Computed values

ZrCoNiSi2 in I-4m2 by r2SCAN → D(E) averaged from about 0.2 eV below to about 0.2 eV above E_F 0.388 states/eV per atom, spin polarization around the Fermi energy 7.77 %, largest atomic spin magnetic moment 0.984 μ_B
Y₃InS (yttrium indium sulfide) in Pm3̄m, No. 221 by optB86b-vdW → D(E) averaged from about 0.2 eV below to about 0.2 eV above E_F 0.489 states/eV per atom